## ZnSi₇P₂ in P4̄m2, no. 115
HSE06 hybrid DFT results
n-type Fermi surface complexity factor Nv*K* from HSE06: 1.8
smallest principal electron effective mass (HSE06): 0.23 mₑ
me* (HSE06, heaviest direction): 4.69 mₑ
smallest HSE06 direct gap between the first and second conduction bands near the band edge: 0.05 eV
assured n-type complexity factor calculated with the HSE06 hybrid functional: 1.7
assured electron density-of-states effective mass (HSE06): 0.46 mₑ

## Hg₂SnSiP₄ in I4̄, no. 82
HSE06 hybrid DFT results
n-type Fermi surface complexity factor Nv*K* from HSE06: 0.9
smallest principal electron effective mass (HSE06): 0.09 mₑ
me* (HSE06, heaviest direction): 0.10 mₑ
smallest HSE06 direct gap between the first and second conduction bands near the band edge: 0.90 eV
assured n-type complexity factor calculated with the HSE06 hybrid functional: 0.9
assured electron density-of-states effective mass (HSE06): 0.09 mₑ

## GaAlSi₂As₂ in P6₃mc, no. 186
HSE06 hybrid DFT results
n-type Fermi surface complexity factor Nv*K* from HSE06: 14.3
smallest principal electron effective mass (HSE06): 0.28 mₑ
me* (HSE06, heaviest direction): 0.92 mₑ
smallest HSE06 direct gap between the first and second conduction bands near the band edge: 0.00 eV
assured n-type complexity factor calculated with the HSE06 hybrid functional: 14.3
assured electron density-of-states effective mass (HSE06): 2.15 mₑ

## NdZnPO in R3̄m, no. 166
HSE06 hybrid DFT results
remark: without spin-orbit coupling
n-type Fermi surface complexity factor Nv*K* from HSE06: 9.7
smallest principal electron effective mass (HSE06): 0.54 mₑ
me* (HSE06, heaviest direction): 1.24 mₑ
smallest HSE06 direct gap between the first and second conduction bands near the band edge: 0.37 eV
assured n-type complexity factor calculated with the HSE06 hybrid functional: 3.4
assured electron density-of-states effective mass (HSE06): 1.12 mₑ